Ca2Pd6Sb (C2/m), Co substituting for Pd (10-fold site), 1 in 24
functional: MACE-MPA-0 (machine-learned potential)
substitution energy E_sub: 1.2 eV

Zr₃Pt₅ (P4/mmm), Na substituting for Zr (14-fold site), substitution level 1/12
functional: HSE06
remark: doubtful
substitution energy E_sub: 3.3 eV

ZrTiGe₂O₈ (P2), Pd substituting for Ge (site 1 of 2), substitution level 1/4
functional: TM
remark: doubtful: it includes the strain energy of another functional's geometry
substitution energy E_sub: 4.3 eV

Ga4Al3AsSb6 (Cm), In substituting for Ga (site 3 of 4), 1 in 12
functional: SOGGA
remark: doubtful: it includes the strain energy of another functional's geometry
substitution energy E_sub: 0.2 eV

A15 Ti₃Pd, Nb substituting for Ti, substitution level 1/24
functional: PBEsol
substitution energy E_sub: 0.1 eV

Mg2SiO4 (P-3m1), Bi substituting for Mg (site 2 of 2), 1 in 12
functional: LDA
remark: doubtful: it includes the strain energy of another functional's geometry
substitution energy E_sub: 8.0 eV

wurtzite beryllium oxide, Sb substituting for Be, substitution level 1/24
functional: LAK
remark: doubtful: it includes the strain energy of another functional's geometry
substitution energy E_sub: 12.4 eV

LiUO3 (R3c), Hg substituting for Li, 1 in 8
functional: HSE06
remark: doubtful: it includes the strain energy of another functional's geometry
substitution energy E_sub: 5.9 eV

beta′-Mg₉Si₅, Ni substituting for Mg (11-fold site), substitution level 1/18
functional: HSE06
substitution energy E_sub: 1.0 eV

Ca₂AuGe₂ (C2/m), Ti substituting for Ca (11-fold site), substitution level 1/12
functional: r2SCAN
substitution energy E_sub: 1.8 eV

zinc blende beryllium sulfide, C substituting for Be, substitution level 1/27
functional: r2SCAN
substitution energy E_sub: 7.4 eV

Ta₂WCN₂ (P1), O substituting for N (site 2 of 2), substitution level 1/12
functional: r2SCAN
substitution energy E_sub: -0.8 eV

MgZn5S4Se2 (P3m1), Cl substituting for Se (next to 3 Mg and 1 Zn), 1 in 6
functional: HSE06
remark: doubtful: it includes the strain energy of another functional's geometry
substitution energy E_sub: 1.4 eV

RuCu₃Al₄ (P4/mmm), In substituting for Al, substitution level 1/16
functional: r2SCAN
substitution energy E_sub: 1.3 eV

CdI2-type silicon disulfide (P3̄m1), Rh substituting for Si, substitution level 1/9
functional: LDA
remark: doubtful: it includes the strain energy of another functional's geometry
substitution energy E_sub: 0.3 eV

Mg₂YPd₅ (I4/mmm), Sn substituting for Mg, substitution level 1/8
functional: HSE06
remark: doubtful: it includes the strain energy of another functional's geometry
substitution energy E_sub: -0.1 eV

ZnCd3Se4 (P-43m), In substituting for Zn, 1 in 4
functional: r2SCAN
substitution energy E_sub: 1.0 eV

nickel disilicide (Fm3̄m), Na substituting for Ni, substitution level 1/8
functional: MACE-MPA-0 (machine-learned potential)
substitution energy E_sub: 4.3 eV

MgTi₃C (Pm3̄m), Pb substituting for Mg, substitution level 1/7
functional: PBEsol
substitution energy E_sub: -1.2 eV

In₅AlN₄As₂ (P3m1), Cd substituting for In (site 1 of 5), substitution level 1/15
functional: LDA
remark: doubtful: it includes the strain energy of another functional's geometry
substitution energy E_sub: -0.1 eV

Sr2ScPt4Zn3 (C222), Cu substituting for Zn (5-fold site), 1 in 9
functional: r2SCAN
substitution energy E_sub: 0.7 eV

CaNiAsN (P4/nmm), Ba substituting for Ca, substitution level 1/8
functional: r2SCAN+SOC
substitution energy E_sub: 0.9 eV

MgRhPdZn (F-43m), Ca substituting for Mg, 1 in 8
functional: HSE06
remark: doubtful
substitution energy E_sub: 1.1 eV

CdHg₄Se₂Te₃ (F222), Sb substituting for Te (next to 4 Hg), substitution level 1/9
functional: PBEsol
substitution energy E_sub: 0.9 eV